Crystal & Symmetry & Case & Theory & Result \\
\hline
ordered BaSi$_{0.5}$Ge$_{0.5}$O$_{3}$ & P2$_{1}$, no. 4 & - & r²SCAN & ε$_{∞}$ (isotropic average) 2.955; zero-frequency electronic refractive index (directional average) 1.719 \\
La$_{2}$Ir$_{2}$Zn & Immm, no. 71 & on the lattice of La2Ni2Zn & BLYP & DOS within ~0.2 eV of E$_{F}$ 0.711 states/eV per atom \\
Sn$_{2}$Ge$_{4}$Si$_{3}$C$_{3}$ & Cm, no. 8 & - & optPBE-vdW & volume 18.7 Å³ per atom \\
HgMg3Se4 & P-43m & - & PET-OMat-S (machine-learned potential) & volume 27.9 Å³ per atom \\